Si3Ge3N8 (Pm, monoclinic), neutral silicon vacancy (VSi) (site 1 of 3), 28-atom host supercell, chemical potentials taken from the elemental phases; r2SCAN+D3(BJ) (remark: doubtful: it includes the strain energy of another functional's geometry); defect formation enthalpy ΔHf: 11.96 eV
Bi2GeO5 (Cmc21, orthorhombic), neutral oxygen vacancy (VO) (1-fold site), 32-atom host supercell, chemical potentials taken from the elemental phases; DFT-PBEsol; defect formation enthalpy ΔHf: 2.88 eV
GeSb2S2Te2 (R3m, rhombohedral), neutral antimony vacancy (VSb) (next to 6 Te), 28-atom host supercell, chemical potentials taken from the elemental phases; DFT-r2SCAN (remark: doubtful: it includes the strain energy of another functional's geometry); defect formation enthalpy ΔHf: 1.16 eV
TaS2, neutral tantalum vacancy (VTa) in a sheet, 36-atom supercell, S-rich conditions; MACE-MPA-0 (machine-learned potential); defect formation enthalpy ΔHf: 0.15 eV
YGa2Al3N6 (Cm, monoclinic), neutral gallium on the aluminum site (GaAl) (site 1 of 3), 36-atom host supercell, chemical potentials taken from the elemental phases; MACE-MPA-0 (machine-learned potential); defect formation enthalpy ΔHf: 1.90 eV
SiGe5N8 (Pm), neutral N vacancy (site 1 of 8), 28-atom cell, from the pure elements; PBE+D3(BJ) (remark: doubtful: it includes the strain energy of another functional's geometry); defect formation enthalpy ΔHf: 3.48 eV
MoSeS (P-3m1), neutral Mo vacancy (next to 6 Se), 36-atom cell, from the pure elements; rev-vdW-DF2 (remark: doubtful); defect formation enthalpy ΔHf: 5.13 eV
rosiaite (PbSb2O6), neutral antimony vacancy (VSb), 27-atom host supercell, chemical potentials taken from the elemental phases; PET-OMat-S (machine-learned potential); defect formation enthalpy ΔHf: 11.72 eV
NaSbSSe (R3m, rhombohedral), neutral interstitial hydrogen (H_i), 28-atom host supercell, chemical potentials taken from the elemental phases; DFT-PBE (remark: doubtful); defect formation enthalpy ΔHf: 1.15 eV
LaAlSi (I41md, tetragonal), neutral lanthanum on the aluminum site (LaAl), 30-atom host supercell, chemical potentials taken from the elemental phases; PBEsol+D3(BJ) (remark: doubtful: it includes the strain energy of another functional's geometry); defect formation enthalpy ΔHf: 2.09 eV
Al2SbAs (P-4m2), neutral As vacancy, 32-atom cell, from the pure elements; DFT (LDA); defect formation enthalpy ΔHf: 3.85 eV
Nb3W2C2N3 (P3m1, trigonal), neutral interstitial oxygen (O_i), 40-atom host supercell, chemical potentials taken from the elemental phases; DFT-PBE; defect formation enthalpy ΔHf: 3.71 eV